| formula | symmetry | case | method | remark | result |
|---|---|---|---|---|---|
| Al4Ti2C5 | R-3m | neutral C vacancy (next to 3 Al and 3 Ti), 33-atom cell, from the pure elements | OFR2 | doubtful: it includes the strain energy of another functional's geometry | E_form 0.8 eV |
| trigonal IrSn | No. 164 | Zr_Sn center, 1-in-18 replacement | r²SCAN | - | density of states N(E) averaged over approximately E_F ± 0.4 eV 0.401 states/eV per atom |
| eta-AuSn₄ | No. 68 | (010) face, 11.8 Å thick | HSE | - | calculated band gap E_g 0.0 eV |
| tetragonal MnAg₃S₄ | No. 121 | (100) face, 11.2 Å thick | r²SCAN | - | surface energy per unit area 0.4 J/m2 |
| Mg2Zn3Se2Te3 | R3m | - | MACE-MPA-0+D3(BJ) (machine-learned potential) | - | Voigt–Reuss–Hill shear modulus 17.59 GPa; Young's modulus (Voigt–Reuss–Hill average) 47.14 GPa; elastic constant C11 76.19 GPa; elastic constant C12 36.43 GPa; elastic constant C13 31.65 GPa; elastic constant C33 90.94 GPa |
| orthorhombic ordered Ba₀.₇₅Ca₀.₂₅Te | No. 65 | - | GGA-PBEsol | - | formation energy -1.7 eV/atom |
| tetragonal Ru₂AuAl₃ | No. 123 | (110) face, 8.7 Å thick | r²SCAN | - | electron work function 4.8 eV |
| monoclinic K₂Cd₂STeSe | No. 8 | - | r²SCAN | - | elastic-constant Debye temperature T_D 157.0 K |
| HgGa4As4S | R3m | (11-20) surface, 4.0 Å film | HSE | doubtful: the cells may differ in a second way, such as a distortion that only some of them made, so their differences needn't come from the stated change | surface energy per unit area 0.4 J/m2 |
| triclinic AgGa₄Al₃ | No. 2 | neutral v_Al center (12-fold site), 32 atoms/cell | rVV10 | - | density of states N(E) averaged over approximately E_F ± 0.4 eV 0.395 states/eV per atom |
| Cu3Au-type Pt₃Sn | - | Be_Pt center, x_Be = 16.7% | LDA | - | density of states N(E) averaged over approximately E_F ± 0.4 eV 0.481 states/eV per atom |
| rhombohedral Na₂TiTeO₆ | No. 148 | (112̄0) face, 5.4 Å thick | N12 | - | ionization energy 5.8 eV |
| orthorhombic ScIn₃Cr₂O₁₂ | No. 38 | - | PET-MAD-S 1.6 (machine-learned potential) | - | volume 12 Å3/atom |
| rhombohedral La₂Rh | No. 166 | (112̄0) face, 8.5 Å thick | HSE | - | density of states N(E) averaged over approximately E_F ± 0.2 eV 0.857 states/eV per atom |
| SrCa2YSe4 | P2/m | neutral Ca-on-Se antisite (next to 3 Ca, 2 Sr and 1 Y), 32-atom cell, from the pure elements | r²SCAN | - | E_form 8.2 eV |
| V5Mo2 | C2/m | (100) surface, 13.4 Å film | r²SCAN | - | density of states N(E) averaged over approximately E_F ± 0.2 eV 1.072 states/eV per atom |
| monoclinic InAl₂As₃ | No. 9 | Pb_Al center (site 1 of 2), 1-in-12 replacement | AM05 | doubtful: it includes the strain energy of another functional's geometry | energy of substitution 1.7 eV |
| orthorhombic ordered AgTe₀.₅S₀.₅ | No. 36 | (100) face, 4.4 Å thick | HSE12s | doubtful: this k-mesh is coarse for a metal | ionization energy 5.6 eV |
| MgCuInTe3 | Cm | - | HSE | - | calculated largest energy gap near the Fermi level 1.369 eV; calculated energy gap between occupied and unoccupied states 1.369 eV |
| rock-salt ruthenium monohydride | - | (110) face, 11.2 Å thick | PBEsol+SOC | - | density of states N(E) averaged over approximately E_F ± 0.2 eV 0.715 states/eV per atom |
| tetragonal ZnCP₂ | No. 122 | - | OFR2 | - | calculated band gap E_g 1.0 eV |
| rhombohedral Sc₄Au₃Sn | No. 166 | (101̄0) face, 5.6 Å thick | HSE | - | density of states N(E) averaged over approximately E_F ± 0.2 eV 0.368 states/eV per atom |
| Nb6WCN6 | Cm | P substituting for N (site 3 of 6), 1 in 12 | BEEF-vdW | doubtful: it includes the strain energy of another functional's geometry | energy of substitution 2.3 eV |
| MgHgGePbP4 | I-4 | - | MACE-MPA-0 (machine-learned potential) | - | B_0 60 GPa |
| trigonal TaW₃S₂Se₆ | No. 156 | As_S center (site 2 of 2), 1-in-6 replacement | r²SCAN+D3(BJ) | - | unit cell dimension a 3.316 Å; cell parameter along the c axis 25.57 Å; mean distance between the dopant and its 3 nearest neighbours 2.535 Å; relative change in volume per atom 0.292 % |
| rhombohedral ScIn₂AlO₆ | No. 146 | neutral In_Al center, 40-atom supercell, elemental reference states | r²SCAN | - | E_form 4.1 eV |
| tetragonal MoCu | No. 123 | (101) face, 8.7 Å thick | GGA-PBEsol | - | surface energy per unit area 2.4 J/m2 |
| hexagonal PtAu | No. 194 | neutral v_Pt center, 48 atoms/cell | r²SCAN | - | average outward relaxation of the first-neighbor shell around the defect -0.042 Å; largest host-atom relaxation distance 0.083 Å |
| TiCo₂Al | - | (100) thin film, approximately 9 Å thick, indexed in the ordered unit cell, with Ga on the outermost Al sites | r²SCAN | doubtful | calculated band gap E_g 0.0 eV |
| tetragonal TaPt₆Al | No. 123 | neutral v_Al center, 32 atoms/cell | GGA-PBEsol | - | density of states N(E) averaged over approximately E_F ± 0.4 eV 0.431 states/eV per atom |
| monoclinic Zr₂Ti₂N₃ | No. 12 | (001) face, 5.1 Å thick | r²SCAN | - | electron work function 3.7 eV |
| tetragonal ScFeAl₂ | No. 123 | neutral v_Al center, 32 atoms/cell | HSE | - | density of states N(E) averaged over approximately E_F ± 0.4 eV 0.369 states/eV per atom; spin polarisation of the electronic states near the Fermi level 16.30 %; cell spin magnetic moment 23.12 Bohr magnetons; highest spin moment of any atom 2.580 Bohr magnetons |